Computed values

mBEEF predicts that As₂B₅N₃ (Imm2) has a volume per atom of 8.6 Å3/atom.
r2SCAN gives Pb5SnTe6 (P-3m1) a volume per atom of 34.5 Å3/atom.
MACE-MPA-0 (machine-learned potential) gives ScTiP (P4/nmm) a volume per atom of 16.4 Å3/atom.
HSE06+D3 gives FeO₄ (I4̄2m) (at 6 gigapascals) a volume per atom of 11.5 Å3/atom.